First-principles data

| Formula | Space group | expt. | Method | Result |
|---|---|---|---|---|
| h-yttrium indium oxide | - | - | r2SCAN | calculated density 5.97 g cm⁻³; ΔE vs. competing phases 4 meV/atom; atomisation energy per atom 5.87 eV/atom |
| TlC2O2 | Fmm2, #42 | - | r²SCAN+rVV10 | calculated density 5.25 g cm⁻³; atomisation energy per atom 5.31 eV/atom |
| BaAl2Te4 | P4/nbm, #125 | - | r²SCAN+rVV10 | calculated density 4.75 g cm⁻³; ΔE vs. competing phases -69 meV/atom; atomisation energy per atom 3.88 eV/atom |
| RbNaBr2 | Fd-3m | - | r²SCAN+rVV10 | calculated density 3.44 g cm⁻³; ΔE vs. competing phases 30 meV/atom; atomisation energy per atom 3.09 eV/atom |
| CdGaAlTe4 | I-4, #82 | - | r²SCAN+rVV10 | calculated density 5.36 g cm⁻³; atomisation energy per atom 3.07 eV/atom |
| ordered TaTe0.5Se0.5 | P-6m2, #187 | - | optB86b-vdW | calculated density 12.19 g cm⁻³; ΔE vs. competing phases 444 meV/atom; density of states at the Fermi level 0.91 per eV per atom |
| Pb3SnSiS7 | P63 | - | r²SCAN+rVV10 | calculated density 5.67 g cm⁻³; ΔE vs. competing phases 25 meV/atom; atomisation energy per atom 3.92 eV/atom |
| GST-225 | Cm, #8 | Ge2Sb2Te5 (trigonal, P-3m1): density = 6.441 g/cm³ (X-ray density) | r²SCAN+D4 | calculated density 6.15 g cm⁻³ |
| scandium(III) selenide | R-3, #148 | Sc2Se3 (Fddd): cohesive energy = 4.91 eV per atom (heats of formation); Sc2Se3 (Sc2S3 type, orthorhombic, Fddd): density = 4.55 g/cm³ (298 K) | r2SCAN | calculated density 4.40 g cm⁻³; ΔE vs. competing phases 18 meV/atom; atomisation energy per atom 5.08 eV/atom |
| IrPS | Pmn21, #31 | IrPS (pyrite type): density = 9.4 g/cm³ (298 K, X-ray density) | r2SCAN | calculated density 9.03 g cm⁻³; ΔE vs. competing phases 46 meV/atom; atomisation energy per atom 5.33 eV/atom |
| Ba3HgTe2F4 | I-4m2, #119 | - | rev-vdW-DF2 | calculated density 6.11 g cm⁻³; ΔE vs. competing phases 1 meV/atom |
| La2NiIrSi2 | Imm2, #44 | - | PBEsol | calculated density 7.93 g cm⁻³; density of states at the Fermi level 0.73 per eV per atom |
| LiNbAs | Pnma | - | r2SCAN | calculated density 6.38 g cm⁻³; atomisation energy per atom 4.24 eV/atom; density of states at the Fermi level 0.285 per eV per atom |
| MnTlAs | P4/nmm | - | r²SCAN+rVV10 | calculated density 7.83 g cm⁻³; ΔE vs. competing phases 14 meV/atom; atomisation energy per atom 3.25 eV/atom |
| Zr2Se2S | C2/m, #12 | - | r2SCAN | calculated density 5.56 g cm⁻³; ΔE vs. competing phases 20 meV/atom; atomisation energy per atom 5.55 eV/atom; density of states at the Fermi level 0.50 per eV per atom |
| NdAsTe | Pnma, #62 | - | r²SCAN+rVV10 | calculated density 7.10 g cm⁻³; ΔE vs. competing phases -79 meV/atom |
| Cs2Ba(TeO3)2 | R-3m | - | r²SCAN+rVV10 | calculated density 4.98 g cm⁻³; ΔE vs. competing phases 35 meV/atom; atomisation energy per atom 4.20 eV/atom |
| TlNbS3 | Pnma, #62 | - | r²SCAN+rVV10 | calculated density 5.71 g cm⁻³; ΔE vs. competing phases 1 meV/atom; atomisation energy per atom 4.59 eV/atom |
| Sc4BI5 | C2/m | - | r²SCAN+rVV10 | calculated density 4.88 g cm⁻³; ΔE vs. competing phases -12 meV/atom; atomisation energy per atom 4.19 eV/atom; density of states at the Fermi level 0.49 per eV per atom |
| Lu6YOs3 | P4mm | - | r2SCAN | calculated density 11.81 g cm⁻³; ΔE vs. competing phases 66 meV/atom; atomisation energy per atom 5.70 eV/atom; density of states at the Fermi level 0.52 per eV per atom |
| YRu2 | Fd-3m, #227 | - | r2SCAN | calculated density 9.12 g cm⁻³; ΔE vs. competing phases 27 meV/atom; atomisation energy per atom 5.86 eV/atom; density of states at the Fermi level 0.86 per eV per atom |
| Th2Sb2TeSe | P4mm | - | r²SCAN+rVV10 | calculated density 8.93 g cm⁻³; ΔE vs. competing phases 56 meV/atom; atomisation energy per atom 5.24 eV/atom; density of states at the Fermi level 0.40 per eV per atom |
| Mg3In2N | P-3m1, #164 | - | r2SCAN | calculated density 4.46 g cm⁻³; ΔE vs. competing phases 72 meV/atom; atomisation energy per atom 2.84 eV/atom; density of states at the Fermi level 0.18 per eV per atom |
| ThPI | P4/nmm, #129 | - | r²SCAN+rVV10 | calculated density 7.14 g cm⁻³; atomisation energy per atom 5.15 eV/atom |